Calculated properties

| crystal | space group | system | theory | remark | surface energy [J/m²] |
|---|---|---|---|---|---|
| ZnAg2La (10-10) surface | R-3m | 7.9 Å thick layer | PBEsol | - | 0.93 |
| Ti2Mo | I4/mmm | (001) surface, 18.9 Å film | r2SCAN | - | 1.54 |
| Fr2PtH2 | I4/mmm | (100) surface, 4.4 Å film | HSE06 | doubtful: it includes the strain energy of another functional's geometry | 0.24 |
| PtMoHf2Si2 (010) surface | Pmc21 | 15.4 Å thick layer | MACE-MPA-0 (machine-learned potential) | - | 2.31 |
| NbTa2HfC4 (11-20) surface | R3m | 7.9 Å thick layer | r2SCAN | - | 3.50 |
| Ti2NbPd | P4/mmm | (110) surface, 9.0 Å film | SOGGA | doubtful: it includes the strain energy of another functional's geometry | 2.29 |
| MgBa2O3 (001) surface | C2/c | 18.7 Å thick layer | WC | doubtful: it includes the strain energy of another functional's geometry | 0.88 |
| CoLaBN (100) surface | P4/nmm | 9.2 Å thick layer | r2SCAN | - | 1.93 |
| Hf2YCa3As6 (010) surface | C2/m | 17.8 Å thick layer | MS0 | doubtful: it includes the strain energy of another functional's geometry | 1.07 |
| Ir4CuGa3 | I4/mmm | (100) surface, 8.5 Å film | HSE06 | doubtful: it includes the strain energy of another functional's geometry | 2.01 |
| InAlSe2 | R3m | (11-20) surface, 5.6 Å film | r2SCAN | - | 0.28 |
| Sn3CuBa (100) surface | I4mm | 7.3 Å thick layer | r2SCAN | doubtful: it includes the strain energy of another functional's geometry | 0.51 |
| PdCo4 (10-11) surface | P-3m1 | 8.8 Å thick layer | BEEF-vdW | doubtful: it includes the strain energy of another functional's geometry | 1.98 |
| Sc2SbSe (100) surface | Pnma | 6.8 Å thick layer | PBEsol | - | 1.32 |
| Al4CuNiRu2 (100) surface | I4mm | 8.0 Å thick layer | HSE06 | doubtful: it includes the strain energy of another functional's geometry | 2.12 |
| Au2PdTi (100) surface | Pmmn | 9.4 Å thick layer | EAM (force field) | - | 1.12 |
| Ca2AuO2Br | R-3m | (11-20) surface, 3.8 Å film | PBEsol | - | 0.65 |
| IrRhGe4 | I41/amd | (100) surface, 8.3 Å film | PET-MAD-S 1.6 (machine-learned potential) | - | 1.05 |
| Ga4P3Sb (010) surface | Cm | 7.9 Å thick layer | AM05 | doubtful: it includes the strain energy of another functional's geometry | 0.64 |
| Al3Au2IrZrHf2 (010) surface | Amm2 | 17.5 Å thick layer | r2SCAN+SOC | - | 2.04 |
| CaBi2O4 | Fdd2 | (010) surface, 11.9 Å film | SOGGA | doubtful: it includes the strain energy of another functional's geometry | 0.48 |
| NaAsS2 (001) surface | C2/c | 13.7 Å thick layer | r2SCAN | - | 0.16 |
| Au4Si (001) surface | C2221 | 7.8 Å thick layer | LDA | doubtful: it includes the strain energy of another functional's geometry | 1.17 |
| AlCuFe (100) surface | P4/nmm | 7.3 Å thick layer | PBEsol | - | 2.24 |